{"compound": "Sc2FeCu", "space_group": "P4/mmm", "method": "r²SCAN", "Sc 3d electron count per atom (filled states)": 2.0, "Sc 3d-band center vs. E_F (occupied states) [eV]": -1.68, "Fe 3d electron count per atom (filled states)": 6.8, "Fe 3d-band center vs. E_F (occupied states) [eV]": -2.01, "Cu 3d electron count per atom (filled states)": 9.7, "Cu 3d-band center vs. E_F (occupied states) [eV]": -3.34}
{"compound": "LaY2Pd9", "space_group": "#166", "method": "r²SCAN", "CIELAB lightness": 81, "a*": 0.00, "CIELAB b* (+ yellow, − blue)": 2, "chroma C*": 2}